Simulation summary

| crystal | symmetry | case | theory | electron affinity [eV] |
|---|---|---|---|---|
| ScBiSe$_{3}$ | No. 11 | (0 1 0)-oriented surface, t$_{film}$ = 7.9 Å | DFT-HSE06 | 4.0 |
| Na2Tl3Br5 | - | (100) film, about 13 Å thick (on the ordered crystal's own axes) | TASK | 1.5 |
| Sr$_{4}$O$_{3}$F$_{2}$ | No. 12 | (0 1 0)-oriented surface, t$_{film}$ = 7.2 Å | optPBE-vdW | 2.2 |
| LaMnSbO$_{6}$ | No. 149 | (11-20)-oriented surface, t$_{film}$ = 5.1 Å | DFT-HSE06 | 4.6 |
| MgSiPAs | No. 9 | (0 1 0)-oriented surface, t$_{film}$ = 16.5 Å | mTASK | 3.8 |
| TeSe$_{2}$ | No. 5 | two-dimensional crystal, 5 layers thick | r2SCAN+D3(BJ) | 4.1 |
| Cs2K2HgSb2 | R-3m | (11-20) surface, 6.1 Å film | TM | 1.6 |
| germanium(IV) oxide | No. 33 | (0 1 0)-oriented surface, t$_{film}$ = 14.3 Å | BEEF-vdW | 5.9 |
| Rb$_{5}$Au$_{3}$O$_{2}$ | No. 55 | (1 0 0)-oriented surface, t$_{film}$ = 14.6 Å | DFT-PBEsol | 2.0 |
| zinc aluminum selenide | No. 121 | (1 0 1)-oriented surface, t$_{film}$ = 9.7 Å | DFT-PBEsol | 4.0 |
| CoAsTe | No. 198 | (0 0 1)-oriented surface, t$_{film}$ = 5.9 Å | r2SCAN+rVV10 | 4.6 |
| K2Mg2Si2O7 | P-31m | (10-10) surface, 8.8 Å film | SOGGA | 0.8 |
| ordered GaP$_{0.5}$As$_{0.5}$ | No. 11 | (0 1 0)-oriented surface, t$_{film}$ = 13.7 Å | MS-B86bl | 4.2 |
| PbSnSSe | No. 8 | (0 1 0)-oriented surface, t$_{film}$ = 6.3 Å | vdW-DF2 | 4.3 |
| chromium phosphorus tetrasulfide | No. 12 | two-dimensional crystal, 2 layers thick | DFT-HSE06 | 4.4 |
| BaCuSbSe$_{3}$ | No. 11 | (0 1 0)-oriented surface, t$_{film}$ = 8.2 Å | DFT-PBEsol | 3.3 |
| ScBiO4 | P2/c | (001) surface, 10.6 Å film | DFT-r2SCAN | 6.2 |
| CaPdBN | No. 129 | (1 0 0)-oriented surface, t$_{film}$ = 9.3 Å | DFT-r2SCAN | 3.0 |
| SrCa$_{5}$O$_{6}$ | No. 12 | (0 1 0)-oriented surface, t$_{film}$ = 5.1 Å | DFT-PBEsol | 1.9 |
| magnesium methanide | No. 225 | (1 1 1)-oriented surface, t$_{film}$ = 9.4 Å | DFT-HSE06 | 2.0 |
| Mg3S2Se | Cc | (010) surface, 18.3 Å film | LAK | 2.8 |
| Cu$_{2}$InAlTe$_{4}$ | No. 121 | (1 0 0)-oriented surface, t$_{film}$ = 15.2 Å | HISS | 3.6 |
| CdHg2Zn2Te5 | I-4m2 | (100) surface, 4.5 Å film | DFT-PBEsol | 3.5 |
| BeZn$_{2}$Te$_{3}$ | No. 44 | (1 0 0)-oriented surface, t$_{film}$ = 4.2 Å | DFT-r2SCAN | 2.8 |